r2SCAN meta-GGA gives orthorhombic barium cobalt fluoride BaCoF4 [Cmc21, No. 36] (-0.5% biaxial strain in the (001) plane) a largest Ba–ligand distance in the first coordination shell of 2.826 Å and a perpendicular strain ε_⊥ along the (001) normal of 0.616 %.
DFT (PBEsol) predicts that orthorhombic barium titanium oxide Ba4Ti3O10 [Cmce, No. 64] (+1.2% uniaxial strain along [010]) has a largest Ba–ligand distance in the first coordination shell of 2.916 Å and an average Poisson strain of -0.220 %.